P at the Σ11 (113)[1-10] symmetric tilt grain boundary in fcc Ag, substituting for Ag 2.5 Å from the boundary plane, one solute atom per 0.70 nm² by r²SCAN (remark: this method missed its lab check) => solute binding energy relative to a substitutional site in bulk Ag, negative if bound 0.08 eV